First-principles data

* Rh9Mn2Cr (space group P4/mmm, No. 123): r2SCAN shear modulus 127 GPa, Young's modulus 321 GPa, Poisson ratio 0.26, density 11 g/cm³, hydrostatic bulk modulus 225 GPa, universal anisotropy index 0.56
* bismuth selenite (space group P21/c, No. 14): r2SCAN mean Bader charge (Bi) 2.09 e, mean Bader charge (Se) 2.06 e, mean Bader charge (O) -1.15 e